{"compound": "first transition state in the aqueous oxidation of the Ge-Si bond of GeH(GeH3)2-SiH3 (a cluster model of SiGe) by H2O2", "system": "3 further explicit waters, etchant at 1 mol/L, multistep oxidation; at this point: Si-O forms and 2 H transfers", "method": "ωB97M-V/SMD//B3LYP-D4", "Ge-Si Wiberg bond order (bond to the leaving group)": 0.91, "intrinsic atomic orbital charge on the central Ge [e]": -0.06, "intrinsic atomic orbital charge on the leaving Si [e]": 0.56}
{"compound": "transition state in the aqueous cleavage of the Ge-Si bond of Ge(SiH3)2(OH)-SiH3 (a cluster model of SiGe) by HF", "system": "3 further explicit waters, etchant at 1 mol/L, direct path with no adduct; at this point: Ge-F forms, Ge-Si breaks and 2 H transfers", "method": "ωB97M-V/SMD//B3LYP-D4", "Ge-Si Wiberg bond order (bond to the leaving group)": 0.12, "intrinsic atomic orbital charge on the central Ge [e]": 0.82, "intrinsic atomic orbital charge on the leaving Si [e]": -0.20, "Ge-F Wiberg bond order (forming bond)": 0.53}
{"compound": "the second transition state in the aqueous cleavage of the Ge-Si bond of Ge(SiH3)2F-SiH3 (a cluster model of SiGe) by water", "system": "3 further explicit waters, in pure water, associative path; at this point: Ge-Si breaks and 2 H transfers", "method": "ωB97M-V/SMD//B3LYP-D4", "Ge-Si Wiberg bond order (bond to the leaving group)": 0.03, "intrinsic atomic orbital charge on the central Ge [e]": 0.88, "intrinsic atomic orbital charge on the leaving Si [e]": -0.18}
{"compound": "third transition state in the aqueous oxidation of the Ge-Si bond of Ge(OH)2F-SiH3 (a cluster model of SiGe) by HO2⁻", "system": "3 further explicit waters, etchant at 1 mol/L, multistep oxidation; at this point: Ge-Si breaks", "method": "ωB97M-V/SMD//B3LYP-D4", "Ge-Si Wiberg bond order (bond to the leaving group)": 0.63, "intrinsic atomic orbital charge on the central Ge [e]": 1.14, "intrinsic atomic orbital charge on the leaving Si [e]": 0.71}
{"compound": "first intermediate (INT1) of the GeH(SiH₃)F-SiH₃ + HF₂⁻ reaction in water (Ge–Si bond cleavage, cluster model of SiGe)", "system": "3 further explicit waters, etchant at 1 mol/L, associative path; at this point: adduct", "method": "ωB97M-V/SMD//B3LYP-D4", "Ge-Si Wiberg bond order (bond to the leaving group)": 0.97, "intrinsic atomic orbital charge on the central Ge [e]": 0.53, "intrinsic atomic orbital charge on the leaving Si [e]": 0.45}
{"compound": "third transition state in the aqueous oxidation of the Ge-Si bond of Ge(SiH3)(OH)2-SiH3 (a cluster model of SiGe) by H2O2 with NH3", "system": "3 further explicit waters, etchant at 1 mol/L, its parts already together, multistep oxidation; at this point: Ge-O forms, Si-O forms and O-O breaks", "method": "ωB97M-V/SMD//B3LYP-D4", "Ge-Si Wiberg bond order (bond to the leaving group)": 0.05, "intrinsic atomic orbital charge on the central Ge [e]": 0.44, "intrinsic atomic orbital charge on the leaving Si [e]": 0.98, "Ge-O Wiberg bond order (forming bond)": 0.12}
{"compound": "the first intermediate in the aqueous cleavage of the Ge-Si bond of Ge(OH)3-SiH3 (a cluster model of SiGe) by F⁻", "system": "3 further explicit waters, etchant at 1 mol/L, associative path; at this point: adduct", "method": "ωB97M-V/SMD//B3LYP-D4", "Ge-Si Wiberg bond order (bond to the leaving group)": 0.90, "intrinsic atomic orbital charge on the central Ge [e]": 1.35, "intrinsic atomic orbital charge on the leaving Si [e]": 0.39, "Ge-F Wiberg bond order (new bond)": 0.38}
{"compound": "the first transition state in the aqueous cleavage of the Ge-Si bond of GeH(SiH3)F-SiH3 (a cluster model of SiGe) by HF2⁻", "system": "3 further explicit waters, etchant at 1 mol/L, associative path; at this point: Ge-F forms", "method": "ωB97M-V/SMD//B3LYP-D4", "Ge-Si Wiberg bond order (bond to the leaving group)": 0.97, "intrinsic atomic orbital charge on the central Ge [e]": 0.54, "intrinsic atomic orbital charge on the leaving Si [e]": 0.44}
{"compound": "first intermediate in the aqueous cleavage of the Ge-Si bond of Ge(OSiH3)2(SiH3)-SiH3 (a cluster model of SiGe under its native oxide) by F⁻", "system": "3 further explicit waters, etchant at 1 mol/L, associative path; at this point: adduct", "method": "ωB97M-V/SMD//B3LYP-D4", "Ge-Si Wiberg bond order (bond to the leaving group)": 0.93, "intrinsic atomic orbital charge on the central Ge [e]": 0.86, "intrinsic atomic orbital charge on the leaving Si [e]": 0.42, "Ge-F Wiberg bond order (new bond)": 0.16}
{"compound": "TS1 for Ge–Si bond cleavage in GeH(SiH₃)F-SiH₃ (SiGe cluster model) by aqueous OH⁻", "system": "3 further explicit waters, etchant at 1 mol/L, associative path; at this point: Ge-O forms and 2 H transfers", "method": "ωB97M-V/SMD//B3LYP-D4", "Ge-Si Wiberg bond order (bond to the leaving group)": 0.97, "intrinsic atomic orbital charge on the central Ge [e]": 0.53, "intrinsic atomic orbital charge on the leaving Si [e]": 0.42, "Ge-O Wiberg bond order (forming bond)": 0.17}
{"compound": "the first transition state in the aqueous oxidation of the Ge-Si bond of Ge(SiH3)(OH)2-SiH3 (a cluster model of SiGe) by HO2⁻", "system": "6 further explicit waters, etchant at 1 mol/L, multistep oxidation; at this point: Si-O forms", "method": "ωB97M-V/SMD//B3LYP-D4", "Ge-Si Wiberg bond order (bond to the leaving group)": 0.93, "intrinsic atomic orbital charge on the central Ge [e]": 0.83, "intrinsic atomic orbital charge on the leaving Si [e]": 0.45}
{"compound": "the intermediate in the aqueous oxidation of the Ge-Si bond of GeH3-SiH3 (a cluster model of SiGe) by H2O2", "system": "3 further explicit waters, etchant at 1 mol/L, multistep oxidation; at this point: with the bond whole", "method": "ωB97M-V/SMD//B3LYP-D4", "Ge-Si Wiberg bond order (bond to the leaving group)": 0.93, "intrinsic atomic orbital charge on the central Ge [e]": 0.16, "intrinsic atomic orbital charge on the leaving Si [e]": 0.54}
{"compound": "the transition state in the aqueous cleavage of the Ge-Si bond of Ge(GeH3)(SiH3)(OH)-SiH3 (a cluster model of SiGe) by water", "system": "3 further explicit waters, in pure water, direct path with no adduct; at this point: Ge-O forms, Ge-Si breaks and H transfer", "method": "ωB97M-V/SMD//B3LYP-D4", "Ge-Si Wiberg bond order (bond to the leaving group)": 0.16, "intrinsic atomic orbital charge on the central Ge [e]": 0.79, "intrinsic atomic orbital charge on the leaving Si [e]": -0.24, "Ge-O Wiberg bond order (forming bond)": 0.52}